Computed values

InGaZnO$_{4}$ in the amorphous state, O atom (neighbours Ga at 1.84 Å (which has 4 O), Zn at 1.89 Å (3 O), Zn at 2.03 Å (4 O); 3.07 Å from the defect) at interstitial H (charge 0; as H on metal; nearest metals Zn at 1.7 Å, Zn at 1.7 Å, Ga at 3.1 Å, Ga at 3.2 Å and Zn at 3.4 Å) by r²SCAN (remark: a learned potential made the glass; the structure isn't a minimum in HSE06; this form is never the stable one in HSE06) -> integrated s spin density within the atom's PAW sphere 0.002 electrons, n$_{p}$↑ − n$_{p}$↓ within the atomic PAW sphere 0.079 electrons